bixbyite In₂O₃ (space group Ia-3), sulfur dopant on an oxygen site (SO), defect conc. 1E20/cm³, charge 0 by PBEsol (partly with r²SCAN force constants) + T-matrix and Boltzmann transport (remark: the same calculation in r2SCAN missed its lab check) → mean phonon-defect scattering rate τ⁻¹ at 0.5 THz from the force-constant perturbation VK alone 0.023 ns⁻¹, mean phonon-defect scattering rate τ⁻¹ at 1 THz from the force-constant perturbation VK alone 0.36 ns⁻¹, mean phonon-defect scattering rate τ⁻¹ at 1.5 THz from the force-constant perturbation VK alone 2.1 ns⁻¹, mean phonon-defect scattering rate τ⁻¹ at 2 THz from the force-constant perturbation VK alone 11 ns⁻¹, mean phonon-defect scattering rate τ⁻¹ at 3 THz from the force-constant perturbation VK alone 48 ns⁻¹, mean phonon-defect scattering rate τ⁻¹ at 4 THz from the force-constant perturbation VK alone 50 ns⁻¹
tin-doped ZrO₂ in the polar Pca2_1 phase, Sn on 6.25% of cation sites, zero stress, single Zr₃₀Sn₂O₆₄ SQS, single domain, axis 1 ∥ long axis, axis 3 ∥ P (fluorite reference) by r²SCAN (remark: not checked against measurements) → stiffness matrix element C44 84 GPa, stiffness matrix element C55 73 GPa, stiffness matrix element C66 116 GPa
a-SiO₂ with a surface OH coverage of 4.1 per nm², reaction O-[C8H11O2Si]* + MoCl5 → O-MoCl4* + [C8H11O2Si]Cl at a full inhibitor layer of trimethoxy(phenyl)silane (bound by SiPh(OMe)3 + H* → SiC8H11O2* + CH4O; 2.1 per nm²), 1.45 nm² supercell by HSE06-D3(BJ)//r²SCAN+rVV10 (remark: not checked against measurements; one patch of a glass that a learned potential made; the slab has a lower form) → final-state energy with products adsorbed, relative to reactants at infinite separation -0.54 eV, reaction energy between isolated reactants and isolated products 0.25 eV
TaSi₂ (space group P6₂22), tantalum-on-silicon antisite defect (TaSi) by PBEsol + dilute-defect thermodynamics (remark: not checked against measurements) → effective formation energy at 300 °C in the stoichiometric crystal 3.20 eV, effective formation energy at 300 °C with 0.2 at.% excess Si 6.38 eV, effective formation energy at 300 °C with 0.2 at.% excess Ta 0.00 eV